Q: What does LAK on r2SCAN geometries give for an O atom (neighbours Ga at 1.83 Å (which has 5 O), Zn at 2.03 Å (4 O), In at 2.14 Å (6 O), In at 2.25 Å (5 O); 3.19 Å from the defect) at an O vacancy (charge 0; the missing O was bonded to 2 In and 1 Ga; nearest metals Ga at 1.6 Å, In at 1.8 Å, In at 2.4 Å, Ga at 3.3 Å and Zn at 3.4 Å) in amorphous InGaZnO₄ quenched at 3 K/ps (remark: such values missed their lab check; a learned potential made the glass)?
A: The NQCC C_Q for ¹⁷O is -2.48 MHz and the η (EFG) is 0.61.